[HSE06-D3(BJ)] β-Si3N4(10-10) with 4.5 NH2 and 4.5 NH per nm², band of the Si-N stretch of NH2 bonded to Si (mixed with the motion of the slab's own bonds; 3 modes per cell), 1.3 nm² cell: mean bond distance of the stretching bonds = 1.727 Å